{"compound": "Ta_i in amorphous Al2O3", "system": "charge q = +1, EF − E_VBM = Eg/2, mean of the per-cell minimum-energy sites", "method": "r²SCAN+rVV10 on r²SCAN geometries", "remark": "not checked against measurements; a learned potential made the glass", "formation energy in the Ta-rich limit (bulk Ta reference) [eV]": 2.82, "formation energy with μ_Ta set to the energy of an isolated Ta atom [eV]": -5.48}
{"compound": "beta-silicon nitride", "system": "Ge-on-Si substitution adjacent to a C-on-Si substitution, spin state with total moment 1 μB for defect charge +1 and 0 μB for defect charge 0, metastable form of the defect at charge 0", "method": "r2SCAN meta-GGA", "remark": "such values missed their lab check", "reorganisation energy λ for q = 0, starting at the q = +1 equilibrium geometry [eV]": 1.37}
{"compound": "a-InGaZnO4 with interstitial O", "system": "at a site where it rests at charge 0 as a peroxide ion, with O bonded to Ga at 2.05 Å, and O bonded to In at 2.15 Å, In at 2.21 Å, In at 2.65 Å", "method": "HSE06 (relaxed in HSE06)", "remark": "a learned potential made the glass; not checked against measurements, and a related check on crystals missed; one site in one model; includes a lasting rearrangement of the glass", "charge-state transition level (-1/-2) under the CBM [eV]": 1.14, "charge-state transition level (0/-2) referenced to the VBM [eV]": 1.72, "charge-state transition level (-1/-2) referenced to the VBM [eV]": 1.38}
{"compound": "RhSi (rhodium silicide)", "space_group": "Pnma, orthorhombic", "system": "I at an interstitial site, energetically most favorable site, I dislodges Si and takes its place, 6 Rh and 4 Si around I, host Si moved off regular sites", "method": "r2SCAN meta-GGA", "smallest ħω of the three localized I modes in a rigid host lattice [meV]": 20, "intermediate ħω of the three localized I modes in a rigid host lattice [meV]": 23, "highest of the three localised-mode energies of iodine (frozen host) [meV]": 24}
{"compound": "ferroelectric orthorhombic hafnium oxide", "system": "In-on-Hf substitution, charge 0, spin 1/2, about C1 symmetry, nucleus: In with 7 O at 2.07 to 2.47 Å, part of the defect, 2.47 Å from the atom with the most spin", "method": "r²SCAN on HSE06 geometries", "remark": "a lower, rearranged state exists; the electron may be partly the host's own", "CQ(¹¹⁵In) [MHz]": -144, "Voronoi spin population of the atom [electrons]": 0.000}
{"compound": "ruthenium acetylacetonate Ru(acac)3 on ruthenium (10-15) precovered with aluminum at 5.9 atoms/nm²", "system": "1.69 nm² cell, acac: acetylacetonate", "method": "rev-vdW-DF2", "minimum adsorbate–surface O–Al distance [Å]": 1.80, "minimum adsorbate–surface C–Ru distance [Å]": 2.17, "minimum adsorbate–surface H–Ru distance [Å]": 1.92, "Ru–C bond length in the adsorbate [Å]": 2.16, "longest C-C bond length in the adsorbate [Å]": 1.53, "longest intra-adsorbate Ru-O bond length [Å]": 2.11}
{"compound": "amorphous Ga-Zn oxide (Ga:Zn = 1:2)", "system": "O atom (neighbours Ga at 1.89 Å (which has 3 O), Zn at 1.99 Å (4 O), Zn at 2.03 Å (5 O), Zn at 2.22 Å (4 O); 3.15 Å from the defect) at an O vacancy (charge +1; the missing O was bonded to 2 Ga and 1 Zn; nearest metals Zn at 1.4 Å, Ga at 2.1 Å, Ga at 2.5 Å, Ga at 2.7 Å and Ga at 3.3 Å)", "method": "HSE06 on r²SCAN geometries", "remark": "not checked against measurements; a learned potential made the glass; this form is never the stable one in HSE06", "one-third of the trace of the ¹⁷O hyperfine tensor [MHz]": -52.8, "smallest-magnitude principal value of the ¹⁷O hyperfine tensor [MHz]": -37.6, "¹⁷O hyperfine principal value (intermediate in magnitude) [MHz]": -38.1, "¹⁷O hyperfine coupling Azz (largest-magnitude principal value) [MHz]": -82.8}
{"compound": "*MoOI3 → *MoOI2 + *I on Mo5Si3(110) (Si-terminated)", "method": "optB88-vdW//rev-vdW-DF2", "remark": "the same calculation in rev-vdW-DF2 missed its lab check; the barrier may be too low, as DFT didn't follow the whole path", "activation energy (Ea) relative to the adsorbed reactant state [eV]": 0.24}
{"compound": "rearranged form of hydroxylated tetragonal SrTiO3(001), SrO-ended, with OH that bridge two Sr and lattice OH, after replacing 1.7 OH per nm² by Cl", "system": "reaction OH(surface) + HCl(g) → Cl(surface) + H2O(g), 1.21 nm² cell", "method": "r²SCAN+rVV10", "remark": "not checked against measurements", "average reaction energy from zero to this coverage [eV]": -1.08, "mean ΔE_rxn from 0.8 nm⁻² up to this coverage [eV]": -1.04}
{"compound": "Hf–O scission reaction between HF and a water-solvated hafnium silicate cluster (Hf(OSiH3)2(OH)-OSiH3)", "system": "3 additional explicit waters, etchant concentration 1 mol/L, via initial coordination of the entering group to the metal", "method": "PBE0-D3(BJ)/SMD//B3LYP-D4", "remark": "this method missed its lab check; includes the metal's uptake of water; the metal may hold too few waters; forms with a further bridge, which can be much lower, were left out", "Gibbs free energy change from the separated reactants to the product complex at 25 °C [kJ/mol]": -53.9}
{"compound": "adsorbate-free Mo (110) facet", "system": "surface Mo atom (bonded to 10 Mo, and to S of the adsorbate; level with the adsorbate-free surface's top heavy atom) beside intact adsorbed COS, coverage 0.89 × 10¹⁴ cm⁻²", "method": "r²SCAN+rVV10", "remark": "partly dissociated, with a bond stretched by over 18%; at best metastable, as a reacted form is lower", "lower end of the Mo–Mo bond-length range [Å]": 2.57, "length of the longest molybdenum–molybdenum bond [Å]": 3.19, "surface–adsorbate Mo–S bond length [Å]": 2.43}
{"compound": "amorphous In-Zn oxide (In:Zn = 2:1)", "system": "In atom (with a share of the trapped electrons; neighbours O at 2.02, 2.06, 2.13 and 2.14 Å; nearest metal In at 3.05 Å; 3.73 Å from the defect) at an O vacancy (charge 0; the missing O was bonded to 3 In and 1 Zn; nearest metals In at 1.6 Å, Zn at 1.8 Å, In at 2.0 Å, In at 2.9 Å and In at 3.7 Å)", "method": "LAK ΔSCF on r²SCAN geometries", "remark": "not checked against measurements; a learned potential made the glass; includes a lasting rearrangement of the glass", "In 3d BE shift vs. mean In BE of the defect-free film [eV]": 0.21}
{"compound": "GaAs (gallium arsenide)", "space_group": "F-43m, cubic", "system": "vacant As site at the perfect dislocation of pure screw character, Burgers vector 1/2⟨110⟩, line along ⟨110⟩, core structure: glide set, reconstructed with a double period, one defect per 16.0 Å of line", "method": "r2SCAN meta-GGA", "remark": "this method missed its lab check in Si", "binding energy to the dislocation (positive = attractive) at a Fermi level 0.14 eV above the VBM [eV]": 1.72, "binding energy to the dislocation (positive = attractive) at a Fermi level 0.79 eV above the VBM [eV]": 2.30}
{"compound": "amorphous InZnO_x (In/Zn = 1/3)", "system": "Zn atom (bonded to 4 O; 2.32 Å from the defect) at interstitial H (charge +1; as a hydroxyl; nearest metals Zn at 2.3 Å, Zn at 2.4 Å, In at 2.7 Å, Zn at 2.9 Å and Zn at 3.2 Å)", "method": "r2SCAN meta-GGA", "remark": "such values missed their lab check; a learned potential made the glass; includes a lasting rearrangement of the glass", "⁶⁷Zn quadrupole coupling constant (C_Q) [MHz]": 32.5, "EFG asymmetry parameter η": 0.50}
{"compound": "wurtzite GaN", "space_group": "P63mc", "system": "Na on Ga's site, charge +1, 3 unpaired electrons, no free-carrier scattering, averaged over directions", "method": "r²SCAN + T-matrix and Boltzmann transport", "remark": "this method missed its lab check on dopants that give free carriers; the defect's scattering is probably a little low; leaves out scattering by the defect's spin or reorientation; the change in the bonds probably reaches beyond the atoms calculated; sensitive to a small gap between the defect's levels", "defect density required to reduce the lattice thermal conductivity by 10% at 300 K [cm⁻³]": 3.7e+18, "defect density required to reduce the lattice thermal conductivity by 50% at 300 K [cm⁻³]": 4.5e+19}
{"compound": "the reaction SiHF3* → SiF3* + H* on Ir(100)", "method": "harmonic transition-state theory on rev-vdW-DF2", "remark": "this method missed its lab check on barriers; it probably has a faster way to split; no saddle was found on the path; a reactant or product has no intact minimum", "log10 of the reverse rate constant in s⁻¹ at 300 °C, per site at unit coverages": -1.6}